DFT results

InGaZnO4 with an amorphous structure, O atom (neighbours Ga at 1.86 Å (which has 4 O), Ga at 1.88 Å (4 O), In at 2.20 Å (5 O); 2.41 Å from the defect) at an O vacancy (charge +2; the missing O was bonded to 2 Ga and 1 Zn; nearest metals Ga at 1.6 Å, Zn at 1.9 Å, Zn at 2.5 Å, Ga at 2.8 Å and Zn at 3.1 Å); LAK on r2SCAN geometries (remark: such values missed their lab check; a learned potential made the glass; includes a lasting rearrangement of the glass); quadrupole coupling C_Q of ¹⁷O 5.65 MHz; field-gradient asymmetry η 0.26
single Ni adatom at an A step (with a square microfacet) of Co(0001); transition-state theory on RPBE (remark: the same calculation in r2SCAN+rVV10 missed its lab check on barriers; the prefactor is assumed, and may be tenfold off); rate per path of descending the step by exchange (25 °C) 130000 s⁻¹; rate per path of descending the step by exchange (100 °C) 3.7e+06 s⁻¹; rate per path of descending the step by exchange (250 °C) 1.8e+08 s⁻¹; rate per path of descending the step by exchange (400 °C) 1.5e+09 s⁻¹